Calculated properties

A sheet of Hf5S8Se2 was studied in r²SCAN, where its lattice parameter a equals 3.677 Å, its unit cell dimension b equals 15.99 Å and its z_max − z_min of the atomic positions equals 3.371 Å.
A vanadium-on-Co substitution in Mn₂CoGa (F4̄3m, No. 216) (sublattice concentration 1/8) was studied in r²SCAN (remark: doubtful), where its lattice parameter a equals 5.916 Å, its average bond length at the dopant site (8 nearest neighbors) equals 2.628 Å and its relative change in volume per atom equals 1.219 %.
Within r²SCAN, a Si-on-Nb substitution (next to 5 Au and 9 Nb) in Nb₃Au₂ (I4/mmm, No. 139) (6.67% Si doping) is found to have a lattice parameter a of 3.382 Å, a lattice parameter c of 15.36 Å, an average bond length at the dopant site (14 nearest neighbors) of 3.017 Å and a relative change in volume per atom of -0.648 %.
Within r²SCAN, La₂Rh₂Au (P4/mbm, No. 127) is found to have a lattice parameter a of 7.509 Å and a lattice parameter c of 3.947 Å.